formula, symmetry, system, theory, remark, result
bare Ru(0001), -, "reaction MoCl3* → MoCl2* + Cl* (further dissociation; following MoCl5 → MoCl4* + Cl* and then MoCl4* → MoCl3* + Cl*; the grafted Mo is bonded to four Ru of the surface), 1.01 nm² cell", r²SCAN+rVV10, other bonds change too, "TS bond length of the Mo–Cl bond that is cleaved 2.89 Å; ν_i(TS), lower bound 90 cm-1"
amorphous GaZnO_x (Ga/Zn = 1/5), -, "O atom (bonded to 1 Ga and 2 Zn; 3.85 Å from the defect) at interstitial H (charge +1; as a hydroxyl; nearest metals Ga at 2.3 Å, Zn at 2.6 Å, Ga at 2.7 Å, Zn at 2.9 Å and Zn at 3.1 Å)", DFT (r2SCAN), such values missed their lab check; a learned potential made the glass, ¹⁷O QCC (C_Q) 5.50 MHz; quadrupolar asymmetry parameter η_Q 0.40
reaction MnI(CO)4(g) → MnI(CO)3(g) + CO(g), -, -, r²SCAN-D4//ωB97X-D3(BJ), not checked against measurements; a ground state's spin is unsure, bond dissociation energy (BDE) at 0 K 1.35 eV
"BF3 adsorbed on CH3-terminated Si(111), with one CH3 on each top Si atom", -, "coverage 0.87 per nm², reacted: split into BCH3F2 (with CH3 from the surface, unbound) and F (on Si), 1 B-F bond opened", RPBE-D3//r²SCAN+rVV10, not checked against measurements; other products may be lower, reactive adsorption energy from the gas (negative if exothermic) -0.30 eV
clean Pt(111), -, "reaction [C2H5O]* + Ru(tmm)(CO)3 → [C2H5O]Ru(tmm)(CO)2* + CO (Ru(tmm)(CO)3 = tricarbonyl(trimethylenemethane)ruthenium) at a full inhibitor layer of ethanol (bound by EtOH → C2H5O* + ½ H2; 4.2 per nm²), 1.67 nm² cell", r²SCAN+rVV10, an unconfirmed saddle; the reference layer relaxed to a lower form, "Bader atomic charge of the O atom taking part in the reaction, at the transition state -1.15 e; Bader atomic charge of the Ru atom taking part in the reaction, at the transition state 0.87 e; Bader atomic charge of the C atom taking part in the reaction, at the transition state 1.11 e"
reaction Ni(Me-amd)2(g) + 5 AlH3(N(CH3)3)(g) → NiAl3(s) + 2 AlH2(Me-amd)(g) + 5 N(CH3)3(g) + 11/2 H2(g), -, "Me-amd: N,N'-dimethylacetamidinate", RPBE//rev-vdW-DF2, "this method missed its lab check, putting depositions too far uphill", electronic energy of reaction -4.74 eV; reaction free energy at 200 °C with each gas at 1 bar -8.96 eV; reaction free energy at 300 °C with each gas at 1 bar -9.77 eV; reaction free energy at 400 °C with each gas at 1 bar -10.59 eV
Mo(CH3)F5 adsorbed on the Mo(321) surface, -, -, optB88-vdW//rev-vdW-DF2, "the same calculation in rev-vdW-DF2 missed its lab check; some starts fell apart, so it may be short-lived", "formation energy referenced to solid Mo and gas-phase CH4, HF and H2 -4.57 eV"
Ta at the Σ5 symmetric tilt grain boundary on the (210) plane with [001] tilt axis in fcc Cu, -, one solute atom per 0.86 nm², DFT (r2SCAN), only its sign was checked against measurements, "Rice-Wang strengthening energy per solute atom (positive = strengthening, negative = embrittling), solute in its most stable site on either fracture surface 0.11 eV; ΔW_sep per unit area with the solute on its preferred fracture surface, at the most stable site 0.02 J m⁻²"
low-density a-InGaZnO4 (ρ = 5.53 g/cm³), -, "In atom (neighbours O at 2.09, 2.13, 2.18, 2.18, 2.19 and 2.19 Å; nearest metal Zn at 2.96 Å; 4.18 Å from the defect) at interstitial H (charge 0; as H on metal; nearest metals Zn at 1.7 Å, Zn at 1.8 Å, Ga at 2.6 Å, Ga at 3.3 Å and Zn at 3.3 Å)", LAK on r²SCAN geometries, a learned potential made the glass; the isotropic part lacks core polarization; this form is never the stable one in HSE06, A_iso(¹¹⁵In) -84.5 MHz; principal ¹¹⁵In hyperfine coupling constant of least magnitude -72.6 MHz; principal value of A(¹¹⁵In) with the second-largest magnitude -88.6 MHz; ¹¹⁵In HFCC (largest-magnitude principal component) -92.2 MHz
pseudomorphic iron on tantalum (110), -, -, RPBE, the same calculation in r2SCAN+rVV10 missed its lab check on wetting, "incremental formation energy per atom of layer 1 vs. unstrained bulk metal (negative values indicate wetting) 0.03 eV; formation energy per atom of monolayer 2 relative to the unstrained bulk metal 0.16 eV; formation energy per atom of monolayer 3 relative to the unstrained bulk metal 0.35 eV; areal energy cost of depositing the first monolayer from the bulk metal (negative if favorable) 0.06 J m⁻²; first-layer binding energy per atom with respect to isolated gas-phase atoms (positive if bound) 4.24 eV; energy of the substrate-capped first monolayer relative to the uncapped overlayer, per film atom 0.20 eV"
a-SiO2 with 4.1 Si-CH3 groups/nm², -, "etch step (*O)3Si(CH3) + HF(g) → (*O)2SiF(CH3) + *OH (HF breaking the Si-O back bond), at the Si that starts bonded to O at 1.61, O at 1.64, O at 1.66 and C at 1.84 Å, whose 1.66 Å bond breaks, 1.45 nm² cell", HSE06-D3(BJ)//r²SCAN+rVV10 with a CCSD(T) cluster correction, not checked against measurements; may include the release of crowding strain; one patch of a glass that a learned potential made; one site of one small amorphous model, energy change on forming the product from the separated reactants -1.56 eV
m-HfO2(001) surface hydroxylated with 7.6 bridge-bonded OH per nm², -, "reaction O-H* + Sn(NMe2)4 → O-Sn(NMe2)3* + HNMe2 (first ligand exchange), 1.06 nm² cell", HSE06-D3(BJ)//r²SCAN+rVV10, r2SCAN+rVV10 missed its lab check on barriers; a barrierless path may exist; crowded by its periodic images, barrier height referenced to the adsorbed state 0.04 eV; transition state energy with respect to the isolated reactants -2.09 eV; ΔE‡_rev (adsorbed products) 0.15 eV
CsCl-type YTl, Pm-3m, r2SCAN structure, DFT (PBEsol), -, "ballistic-limit conductance per cross-sectional area, current crossing the (001) plane 0.388 ×10¹⁵ S/m²; ballistic-limit conductance per cross-sectional area, current crossing the (110) plane 0.409 ×10¹⁵ S/m²; ballistic-limit conductance per cross-sectional area, current crossing the (111) plane 0.404 ×10¹⁵ S/m²"
amorphous SiBCN with 8% H (modelled as Si28B24N54C8H10), -, "one HF molecule, at one cell's lowest site, centred 2.56 Å from the nearest atom of the undisturbed glass, closest contact H to N 1.70 Å", PBE0-D3(BJ) on r²SCAN+rVV10 geometries, "not checked against measurements; the glass is a bond-switching model; for the intact gas, which may also react with the glass", "solution energy E_sol (gas-phase reference, negative = bound) -0.65 eV"
gaseous MoCl3Br, -, name: bromotrichloromolybdenum, binary-encounter-Bethe (BEB) theory on Hartree-Fock orbitals with an ωB97M-V threshold, not checked against measurements; Hartree-Fock's electronic state may differ from DFT's, peak value of the total electron ionisation cross-section Q_ion 16.5 Å²; E(σ_max) for electron-impact ionization 72 eV
"amorphous Si3N4 film surface with NH2 and NH site densities of 4.3 and 4.3 nm⁻², respectively", -, "reaction Mo(CO)6 → MoC6O6(NH2)* (in which the surface's Si-N bond parts, with what it took from the surface in brackets) at a full inhibitor layer of pivalic acid (bound by tBuCOOH + NH2* → C5H9O2* + NH3; 3.4 per nm²), less one molecule per cell,, 1.16 nm² cell", r²SCAN+rVV10, one patch of a glass that a learned potential made; the slab has a lower form, "Bader atomic charge of the Si atom taking part in the reaction, at the transition state 3.06 e; Bader atomic charge of the N atom taking part in the reaction, at the transition state -1.21 e; Bader atomic charge of the C atom taking part in the reaction, at the transition state 0.92 e; Bader atomic charge of the O atom taking part in the reaction, at the transition state -1.35 e"
"SiH2F-GeH3 + HO2⁻ reaction in aqueous solution (Si–Ge bond oxidation, SiGe cluster model)", -, "3 further explicit waters, etchant at 1 mol/L, an alternative to the lowest path found, multistep oxidation", PBE0-D3(BJ)/SMD//B3LYP-D4, "this method missed its lab check; rough, as a constrained structure stands in for a saddle; ωB97M-V's barriers for Ge and SiGe are far above those from measured etch rates", Gibbs free energy of activation ΔG‡ at 25 °C for the greatest climb from the reactants or any previously reached minimum 41.1 kJ/mol
clean W(110), -, "ordered monolayer of the thiol C12H23F3S (R-SH → RS* + ½ H2, R = 12,12,12-trifluorododecyl), 3.54 molecules per nm², 1 per cell", rev-vdW-DF2, this kind of calculation missed its lab check, "adlayer thickness from the outermost atom of the uncoated surface to that of the adsorbates, disregarding hydrogen 13.5 Å"
Sc-doped rutile TiO2 with 2 Sc replacing Ti and 1 O vacancy per 8 formula units, -, "lowest arrangement found, (001) film at +2% biaxial strain, space group Imm2, the ideal rutile cell's axes a ≤ b, single domain at 0 K and fixed strain", DFT (LDA), the same calculation in r2SCAN+rVV10 missed its lab check; undoped rutile TiO2 comes out much too soft, lowest principal static k-value 18.3; middle eigenvalue of the static dielectric tensor 37.7; ε_static (largest eigenvalue) 73.8
"m-Hf0.5Zr0.5O2 (-111) slab in vacuum (P21/c, 5 cation layers)", -, "Hf and Zr in alternate planes, with 4 × (O replaced by NH) on each face per 44 Å² cell", r²SCAN+rVV10, not checked against measurements; sensitive to the arrangement of H; the k-mesh can miss a band edge, "electron affinity (EA) from the bulk conduction band minimum, higher-vacuum-level face 1.14 eV; E_vac − E_CBM(bulk) at the face with the lower vacuum level 0.71 eV"
gas-phase dissociative electron attachment e⁻ + 1-C4H8 → CH3CH2CHCH⁻ + H, -, parent molecule: 1-butene, r²SCAN-D4//ωB97X-D3(BJ), not checked against measurements, 0 K thermochemical threshold energy 3.95 eV
third intermediate in the aqueous cleavage of the Si-O bond of Si(CH(CH3)2)(OH)2-OSiH3 (a cluster model of a low-k film or a silane's monolayer) by HF with H3O⁺, -, "3 further explicit waters, etchant at 1 mol/L, its parts already together, associative path; at this point: adduct", ωB97M-V/SMD//B3LYP-D4, -, Si(central)–O(leaving) Wiberg index 0.28; IAO charge on the central Si atom 1.82 e; IAO partial charge of the leaving oxygen atom -0.84 e; bond order (Wiberg) of the new Si–F linkage 0.55
gas-phase reaction SnMe3Et → SnHMe3 + C2H4, -, -, r²SCAN-D4//PBE0-D3(BJ), not checked against measurements, single-step barrier height in enthalpy at 298 K 306.7 kJ/mol
reaction Rh(EtCp)(CO)* → Rh(EtCp)* + CO* on Rh(111), -, -, optB88-vdW//rev-vdW-DF2, the same calculation in rev-vdW-DF2 missed its lab check, "E_TS − E_IS, with the adsorbed reactant as initial state 0.10 eV"
Hf0.5Zr0.5O2 (polar orthorhombic Pca2₁) doped with Ga on 6.25% of the cation sublattice and charge-balanced by vacancies on 1.56% of O sites, -, "(001) film at -2% biaxial strain, one quasi-random Hf15Zr15Ga2O63 cell", r²SCAN+rVV10, not checked against measurements, "one third of the trace of the static dielectric tensor at fixed strain 23.0; ε_⊥ (static, normal to the film plane, fixed strain) 27.2; average high-frequency dielectric constant ε_∞ 4.85; long-axis (a) static dielectric constant, strain-clamped 19.2; strain-clamped static dielectric constant ε_bb 22.6; static dielectric constant along the polar c axis at fixed strain 27.2"
amorphous InGaO_x (In/Ga = 1/5), -, "In atom (bonded to 6 O; 2.48 Å from the defect) at interstitial H (charge +1; as a hydroxyl; nearest metals Ga at 2.4 Å, Ga at 2.5 Å, In at 2.5 Å, Ga at 2.8 Å and Ga at 2.9 Å)", DFT (r2SCAN), "not checked against measurements; a learned potential made the glass; without the cell's charged background, about 0.2 eV higher per unit of positive charge; with the core hole its sign may differ", "initial-state indium 1s core-electron binding energy minus its mean value in the film without defects -0.25 eV; In 1s binding energy shift without final-state effects, relative to the same atom in the absence of the defect 0.33 eV"
amorphous In-Ga-Zn oxide (In:Ga:Zn = 1:1:2), -, "O atom (bonded to 2 In and 2 Zn; 3.90 Å from the defect) at an O vacancy holding one H (charge +1; as H on metal; the missing O was bonded to 3 In and 1 Zn; nearest metals Zn at 1.9 Å, In at 2.2 Å, In at 2.3 Å, In at 2.7 Å and Zn at 3.6 Å)", HSE06 on r²SCAN geometries, "such values missed their lab check; a learned potential made the glass; includes a lasting rearrangement of the glass; the sign means little, as η is near 1", ¹⁷O QCC (C_Q) -1.55 MHz
an interstitial O2 molecule in amorphous In-Zn oxide (In:Zn = 5:1), -, "at a site beside a void where it rests at charge 0 as a triplet O2 molecule, with O bonded to no metal, and O bonded to no metal, Fermi level at the conduction band minimum, against O2 gas", DD-PBE0, "a learned potential made the glass; not checked against measurements, and a related check on crystals missed; without dispersion; one site in one model; includes a lasting rearrangement of the glass", energy of formation for charge state -2 0.22 eV
elementary step CHNH2* → NH2* + CH* on Al3Sc(111) with mixed Al/Sc termination, -, -, harmonic transition-state theory on RPBE//rev-vdW-DF2, -, "log10(k_1/s⁻¹), forward step, T = 200 °C 3.0; log10(k_1/s⁻¹), forward step, T = 300 °C 4.9; log10(k_1/s⁻¹), forward step, T = 400 °C 6.2; log10(k_rev/s⁻¹) at 300 °C, per site at unit coverages 1.3"
gaseous Sn(SH)2, -, name: bis(sulfanyl)tin, binary-encounter-Bethe (BEB) theory on Hartree-Fock orbitals with an ωB97M-V threshold, not checked against measurements, total electron-impact ionization cross section Q_ion(10 eV) 0.259 Å²; total electron-impact ionization cross section Q_ion(12 eV) 1.41 Å²; total electron-impact ionization cross section Q_ion(15 eV) 3.50 Å²; total electron-impact ionization cross section Q_ion(20 eV) 6.71 Å²; total electron-impact ionization cross section Q_ion(30 eV) 10.3 Å²; total electron-impact ionization cross section Q_ion(50 eV) 12.4 Å²
4H-silicon carbide, -, "Rh(Si), in its lowest form at each charge", DFT (r2SCAN), not checked against measurements, "lowest principal value of the defect elastic dipole, q = +1, Fermi energy at the valence-band maximum (expansion positive) 3.7 eV; elastic dipole tensor, middle principal component, q = +1, E_F at VBM, positive if the defect expands the lattice 7.6 eV; largest principal value of the elastic dipole tensor in charge state +1 with the Fermi level at the VBM (positive for lattice expansion) 7.6 eV"
amorphous InZnO_x (In/Zn = 1/5), -, "In atom (bonded to 5 O; to 6 O without the defect; 2.17 Å from the defect) at an O vacancy (charge 0; the missing O was bonded to 1 In and 3 Zn; nearest metals Zn at 1.7 Å, Zn at 1.8 Å, Zn at 2.1 Å, In at 2.2 Å and Zn at 2.9 Å)", DFT (r2SCAN), not checked against measurements; a learned potential made the glass; it may ionize in a larger cell; with the core hole its sign may differ, "initial-state indium 1s core-electron binding energy minus its mean value in the film without defects 0.51 eV; In 1s binding energy shift without final-state effects, relative to the same atom in the absence of the defect 0.51 eV"